RuOF₄ on B-precovered Ru(0001) (23.6 B/nm²), simulation cell of 1.02 nm² in the surface plane; r2SCAN+rVV10//rev-vdW-DF2 (remark: the same calculation in rev-vdW-DF2 missed its lab check on clean surfaces; it may split as it lands; the layer has a lower arrangement that the search missed; the search may have missed a lower arrangement of the layer); adsorption energy (negative values indicate binding) -5.53 eV
MoO2Br2 adsorbed on Mo(321) precovered with 16.2 B per nm², 1.11 nm² cell; r2SCAN+rVV10//rev-vdW-DF2 (remark: the same calculation in rev-vdW-DF2 missed its lab check on clean surfaces; it may split as it lands; the search may have missed a lower arrangement of the layer); adsorption energy (negative values indicate binding) -3.66 eV
Hhfac adsorbed on Rh(100), Hhfac: hexafluoroacetylacetone (enol); RPBE//rev-vdW-DF2 (remark: the same calculation in rev-vdW-DF2 missed its lab check); adsorption energy (negative values indicate binding) -0.42 eV; formation energy referenced to gas-phase H₂O, CH₄, HF and H₂ 10.91 eV
Si₃H₈ on the Si-terminated (111) surface of CoSi₂ precovered with 9.0 Cl/nm², simulation cell of 1.12 nm² in the surface plane; optB88-vdW//rev-vdW-DF2 (remark: the same calculation in rev-vdW-DF2 missed its lab check on clean surfaces; the surface itself rearranges; may include a further rebuilding of the surface); adsorption energy (negative values indicate binding) -0.52 eV; adsorption energy difference from the bare surface (positive if weaker) 0.11 eV